Computed values

reaction Ru(tmm)(CO)3(g) + 4 HCOOH(g) → Ru(s) + 11 CO(g) + 7 H2(g), tmm: trimethylenemethane by r²SCAN+rVV10//rev-vdW-DF2 (remark: this method missed its lab check, putting depositions too far uphill) -> ΔE_elec of reaction 13.22 eV, Gibbs reaction energy at 200 °C, all gases at 1 bar each 2.66 eV, Gibbs reaction energy at 300 °C, all gases at 1 bar each 0.86 eV, Gibbs reaction energy at 400 °C, all gases at 1 bar each -0.94 eV
net reaction Mo(PF3)6(gas) + 18 H2(gas) → Mo(solid) + 6 PH3(gas) + 18 HF(gas) by rev-vdW-DF2 (remark: this method missed its lab check, putting depositions too far uphill) -> ΔE_elec of reaction 11.46 eV, Gibbs reaction energy at 200 °C, all gases at 1 bar each 7.08 eV, Gibbs reaction energy at 300 °C, all gases at 1 bar each 5.94 eV, Gibbs reaction energy at 400 °C, all gases at 1 bar each 4.83 eV
reaction Rh(CH2CHCH2)3(g) + 3/4 CH3CH2OH(g) → Rh(s) + 3 CH3CHCH2(g) + 3/4 CH2CO(g) by r²SCAN+rVV10//rev-vdW-DF2 (remark: this method missed its lab check, putting depositions too far uphill) -> ΔE_elec of reaction -0.15 eV, Gibbs reaction energy at 200 °C, all gases at 1 bar each -2.10 eV, Gibbs reaction energy at 300 °C, all gases at 1 bar each -2.47 eV, Gibbs reaction energy at 400 °C, all gases at 1 bar each -2.84 eV